SiH2(NEt2)2 adsorbed on Si(111), with one CH3 on each top Si atom (coverage 0.65 per nm², intact) was studied in r2SCAN+rVV10, where its shortest adsorbate-surface H···H contact (non-bonded) equals 2.24 angstrom.
Within r2SCAN+rVV10, H2 adsorbed on the amorphous SiO2 surface carrying 4.1 OH per square nanometre (coverage 0.69 per nm², intact) (remark: one small patch, and a learned potential made the glass; the surface is metastable, as it has a lower form) is found to have a shortest adsorbate-surface H···H contact (non-bonded) of 2.07 angstrom and a largest-magnitude change in H-H bond length on adsorption (signed) of 0.006 angstrom.
atomic H adsorbed on diamond(111), with one H on each top C atom (coverage 1.14 per nm²) was studied in r2SCAN+rVV10, where its shortest adsorbate-surface H···H contact (non-bonded) equals 1.51 angstrom.
SiH2(NEt2)2 adsorbed on β-Si3N4(0001) with 6.0 F and 6.0 NH per nm² (coverage 0.67 per nm², intact) was studied in r2SCAN+rVV10, where its shortest adsorbate-surface H···H contact (non-bonded) equals 2.03 angstrom.
Within r2SCAN+rVV10, acetylacetone (enol) adsorbed on 4H-SiC(0001), with one H on each top Si atom (coverage 1.02 per nm², intact) is found to have a shortest adsorbate-surface H···H contact (non-bonded) of 2.40 angstrom.